Simulation summary

When Fe3GaGe2 (space group P6/mmm) is calculated with r2SCAN, the fraction of the positive contribution to thermal expansion canceled by modes with negative Grüneisen parameters at room temperature (r2SCAN) is 0.00 %, the direction-averaged CLTE at room temperature (full QHA with r2SCAN) is 12.0 ppm/°C and the Young's modulus × (r2SCAN average linear CTE at room temperature)² is 24.8 J/(m³ K²).
When UCoNi (space group Imma) is calculated with r2SCAN, the fraction of the positive contribution to thermal expansion canceled by modes with negative Grüneisen parameters at room temperature (r2SCAN) is 0.00 %, the direction-averaged CLTE at room temperature (full QHA with r2SCAN) is 16.1 ppm/°C and the thermal stress coefficient on Si (CTE from r2SCAN) is 2.64 MPa/K.
When antiperovskite Sc3PbB is calculated with r2SCAN, the fraction of the positive contribution to thermal expansion canceled by modes with negative Grüneisen parameters at room temperature (r2SCAN) is 0.00 % and the direction-averaged CLTE at room temperature (full QHA with r2SCAN) is 9.8 ppm/°C.
When Mg2Co5B4 (space group Fmmm) is calculated with r2SCAN, the fraction of the positive contribution to thermal expansion canceled by modes with negative Grüneisen parameters at room temperature (r2SCAN) is 1 %, the direction-averaged CLTE at room temperature (full QHA with r2SCAN) is 7.1 ppm/°C and the Young's modulus × (r2SCAN average linear CTE at room temperature)² is 12.4 J/(m³ K²).
We ran r2SCAN on Y2AgZn16 (space group R3m) and found that its fraction of the positive contribution to thermal expansion canceled by modes with negative Grüneisen parameters at room temperature (r2SCAN) is 0.00 %, its direction-averaged CLTE at room temperature (full QHA with r2SCAN) is 20.7 ppm/°C and its Young's modulus × (r2SCAN average linear CTE at room temperature)² is 46.3 J/(m³ K²).
We ran r2SCAN on Sc5N4 (space group R-3m) and found that its fraction of the positive contribution to thermal expansion canceled by modes with negative Grüneisen parameters at room temperature (r2SCAN) is 0.00 %, its direction-averaged CLTE at room temperature (full QHA with r2SCAN) is 7.1 ppm/°C and its mean linear CTE mismatch with 21 × 10⁻⁶/K at room temperature (r2SCAN) is 14.0 ppm/°C.
We ran r2SCAN on TaNi4Al3 (space group R-3m) and found that its fraction of the positive contribution to thermal expansion canceled by modes with negative Grüneisen parameters at room temperature (r2SCAN) is 0.00 % and its direction-averaged CLTE at room temperature (full QHA with r2SCAN) is 11.2 ppm/°C.
We ran r2SCAN on CrCoSi (space group Pnma) and found that its fraction of the positive contribution to thermal expansion canceled by modes with negative Grüneisen parameters at room temperature (r2SCAN) is 0.00 % and its direction-averaged CLTE at room temperature (full QHA with r2SCAN) is 9.2 ppm/°C.
When half-Heusler TiFeSb is calculated with r2SCAN, the fraction of the positive contribution to thermal expansion canceled by modes with negative Grüneisen parameters at room temperature (r2SCAN) is 0.00 % and the direction-averaged CLTE at room temperature (full QHA with r2SCAN) is 10.5 ppm/°C.
We ran r2SCAN on Cr2GaC (chromium gallium carbide) (space group P63/mmc) and found that its fraction of the positive contribution to thermal expansion canceled by modes with negative Grüneisen parameters at room temperature (r2SCAN) is 0.00 % and its direction-averaged CLTE at room temperature (full QHA with r2SCAN) is 10.5 ppm/°C.
When palladosilicide (palladium silicide) is calculated with r2SCAN, the fraction of the positive contribution to thermal expansion canceled by modes with negative Grüneisen parameters at room temperature (r2SCAN) is 0.00 % and the direction-averaged CLTE at room temperature (full QHA with r2SCAN) is 18.5 ppm/°C. When it is measured, the linear thermal expansion coefficient is 15.5 10⁻⁶/K.
We ran r2SCAN on KEuMo2O8 (space group P-1) and found that its fraction of the positive contribution to thermal expansion canceled by modes with negative Grüneisen parameters at room temperature (r2SCAN) is 0.00 %, its direction-averaged CLTE at room temperature (full QHA with r2SCAN) is 19.9 ppm/°C and its adiabatic temperature rise per unit pressure at room temperature from r2SCAN is 7.15 K/GPa.